- Y2CuTe in R3m: DFT (PBEsol) density of electronic states g(E) within roughly 0.2 eV on either side of the Fermi level 0.807 states/eV per atom, mean magnitude of the group velocity on the Fermi surface 2.768 10⁵ m/s, G<sub>Hill</sub> 25.51 GPa, isotropic Young's modulus in the Voigt–Reuss–Hill (VRH) scheme 67.71 GPa, C<sub>11</sub> 86.85 GPa, C<sub>12</sub> 45.09 GPa
- Hg<sub>4</sub>PbS<sub>3</sub>Se<sub>2</sub> in C2/m: r2SCAN meta-GGA density of electronic states g(E) within roughly 0.2 eV on either side of the Fermi level 0.099 states/eV per atom
- NiCu<sub>3</sub> in Fm-3m: HSE06 hybrid DFT density of electronic states g(E) within roughly 0.2 eV on either side of the Fermi level 0.259 states/eV per atom, mean magnitude of the group velocity on the Fermi surface 8.578 10⁵ m/s
- Sn5C4Ge in I-4m2: r2SCAN meta-GGA density of electronic states g(E) within roughly 0.2 eV on either side of the Fermi level 0.095 states/eV per atom
- ZnNiPdCa<sub>2</sub> in Imm2, (001) in-plane biaxial strain of +1.5%: r²SCAN+rVV10 density of electronic states g(E) within roughly 0.2 eV on either side of the Fermi level 0.459 states/eV per atom, ΔE vs. the undeformed cell 2.629 meV per atom, average in-plane stress (tensile positive) 1.482 GPa
- NiPtCuAl in Pmmm, on the lattice of AgPtCuAl: OFR2 density of electronic states g(E) within roughly 0.2 eV on either side of the Fermi level 0.305 states/eV per atom, mean magnitude of the group velocity on the Fermi surface 4.025 10⁵ m/s, largest local magnetic moment (spin contribution) 0.000 Bohr magnetons
- ZrTaCN in P6<sub>3</sub>mc: r²SCAN+SOC density of electronic states g(E) within roughly 0.2 eV on either side of the Fermi level 0.241 states/eV per atom
- WMn<sub>2</sub> in C2/m: HSE06 hybrid DFT density of electronic states g(E) within roughly 0.2 eV on either side of the Fermi level 0.353 states/eV per atom, spin polarization near E<sub>F</sub> 8.80 %, largest local magnetic moment (spin contribution) 4.168 Bohr magnetons
- InZn<sub>2</sub>Nb<sub>3</sub> in P4/mmm: r²SCAN+SOC density of electronic states g(E) within roughly 0.2 eV on either side of the Fermi level 0.463 states/eV per atom
- Ni<sub>6</sub>GeSi<sub>2</sub> in P-6: AM05 density of electronic states g(E) within roughly 0.2 eV on either side of the Fermi level 0.341 states/eV per atom
- VMo3Ga2C2 in P3m1: r²SCAN+SOC density of electronic states g(E) within roughly 0.2 eV on either side of the Fermi level 0.639 states/eV per atom
- fluorite-type cobalt disilicide, +2.25% shear deformation between [110] and [001]: DFT (PBEsol) density of electronic states g(E) within roughly 0.2 eV on either side of the Fermi level 0.345 states/eV per atom, mean magnitude of the group velocity on the Fermi surface 7.383 10⁵ m/s, ΔE vs. the undeformed cell 2.054 meV per atom, shearing stress (τ) 2.262 GPa
- Pd<sub>2</sub>Nb<sub>3</sub> in I4/mmm, (001) in-plane biaxial strain of +1.5%: r²SCAN-L density of electronic states g(E) within roughly 0.2 eV on either side of the Fermi level 0.832 states/eV per atom
- CuRuO<sub>3</sub> in Pmmm: r²SCAN+rVV10 density of electronic states g(E) within roughly 0.2 eV on either side of the Fermi level 0.525 states/eV per atom
- FeGa in Cmcm: HSE06 hybrid DFT (remark: not the ground state) density of electronic states g(E) within roughly 0.2 eV on either side of the Fermi level 0.238 states/eV per atom, spin polarization near E<sub>F</sub> -16.49 %, largest local magnetic moment (spin contribution) 2.944 Bohr magnetons
- Fe (iron) in Fm-3m: DFT (PBEsol) (remark: doubtful) density of electronic states g(E) within roughly 0.2 eV on either side of the Fermi level 1.601 states/eV per atom, mean magnitude of the group velocity on the Fermi surface 3.775 10⁵ m/s, G<sub>Hill</sub> 196.1 GPa, isotropic Young's modulus in the Voigt–Reuss–Hill (VRH) scheme 488.5 GPa, C<sub>11</sub> 476.0 GPa, C<sub>12</sub> 242.8 GPa [measured: Fe (Im-3m): Young's modulus 211 GPa (electrolytic iron); Fe (bcc, Im-3m): shear modulus 81.6 GPa]
- TaRh in P2/m: DFT-LDA density of electronic states g(E) within roughly 0.2 eV on either side of the Fermi level 0.948 states/eV per atom
- ZnCaAsN in P4/nmm: BEEF-vdW density of electronic states g(E) within roughly 0.2 eV on either side of the Fermi level 0.236 states/eV per atom
- Al<sub>3</sub>InN<sub>3</sub>As in R3m, (0001) in-plane biaxial strain of -0.75%: HSE06 hybrid DFT density of electronic states g(E) within roughly 0.2 eV on either side of the Fermi level 0.071 states/eV per atom, ΔE vs. the undeformed cell 1.393 meV per atom, average in-plane stress (tensile positive) -2.151 GPa
- SnSTe in P63mc, -1% uniaxial strain along [1-100]: HSE03+SOC density of electronic states g(E) within roughly 0.2 eV on either side of the Fermi level 0.177 states/eV per atom
- Pt<sub>4</sub>Ir in I4/m: HSE06 hybrid DFT density of electronic states g(E) within roughly 0.2 eV on either side of the Fermi level 0.998 states/eV per atom, G<sub>Hill</sub> 66.74 GPa, isotropic Young's modulus in the Voigt–Reuss–Hill (VRH) scheme 186.4 GPa, C<sub>11</sub> 401.0 GPa, C<sub>12</sub> 246.6 GPa, C<sub>13</sub> 252.7 GPa
- ZrCaP<sub>2</sub> in R-3m: DFT-LDA density of electronic states g(E) within roughly 0.2 eV on either side of the Fermi level 0.162 states/eV per atom, mean magnitude of the group velocity on the Fermi surface 5.709 10⁵ m/s
- Sn<sub>2</sub>TiSe<sub>6</sub> in C2/m, (001) in-plane biaxial strain of -1%: SCAN density of electronic states g(E) within roughly 0.2 eV on either side of the Fermi level 0.141 states/eV per atom
- Ag<sub>2</sub>KSbSe<sub>4</sub> in I-42m, +1% (100) biaxial strain, out-of-plane dimension fixed: optB88-vdW density of electronic states g(E) within roughly 0.2 eV on either side of the Fermi level 0.021 states/eV per atom
- Ti3Ni in Pm-3n: r2SCAN meta-GGA density of electronic states g(E) within roughly 0.2 eV on either side of the Fermi level 1.259 states/eV per atom
- PtRhFeV in Pmmm, -0.5% [001] uniaxial strain: r2SCAN meta-GGA (remark: doubtful) density of electronic states g(E) within roughly 0.2 eV on either side of the Fermi level 0.503 states/eV per atom, mean magnitude of the group velocity on the Fermi surface 3.964 10⁵ m/s, spin polarization near E<sub>F</sub> -74.69 %, largest local magnetic moment (spin contribution) 3.138 Bohr magnetons, ΔE vs. the undeformed cell 0.202 meV per atom, uniaxial stress (+ tensile, − compressive) -1.049 GPa
- MgAgSr<sub>2</sub> in Amm2: BEEF-vdW density of electronic states g(E) within roughly 0.2 eV on either side of the Fermi level 0.763 states/eV per atom, mean magnitude of the group velocity on the Fermi surface 4.322 10⁵ m/s
- V2CuGa in P4/mmm: rMS-RPBEl density of electronic states g(E) within roughly 0.2 eV on either side of the Fermi level 0.839 states/eV per atom, mean magnitude of the group velocity on the Fermi surface 3.288 10⁵ m/s
- PbNb<sub>2</sub> in I4/mmm: r2SCAN meta-GGA density of electronic states g(E) within roughly 0.2 eV on either side of the Fermi level 0.403 states/eV per atom, mean magnitude of the group velocity on the Fermi surface 4.661 10⁵ m/s
- FeRhSrB<sub>2</sub> in I-4m2: DFT (PBEsol) density of electronic states g(E) within roughly 0.2 eV on either side of the Fermi level 0.683 states/eV per atom, G<sub>Hill</sub> 53.41 GPa, isotropic Young's modulus in the Voigt–Reuss–Hill (VRH) scheme 133.8 GPa, C<sub>11</sub> 194.7 GPa, C<sub>12</sub> 51.32 GPa, C<sub>13</sub> 49.19 GPa
- Au<sub>2</sub>ScMgSi<sub>2</sub> in P-6m2: r²SCAN-L density of electronic states g(E) within roughly 0.2 eV on either side of the Fermi level 0.337 states/eV per atom
- TbCuP2 in I-4m2: PBEsol+SOC density of electronic states g(E) within roughly 0.2 eV on either side of the Fermi level 1.929 states/eV per atom, largest local magnetic moment (spin contribution) 5.623 Bohr magnetons, largest single-atom μ<sub>orb</sub> (magnitude) 1.637 Bohr magnetons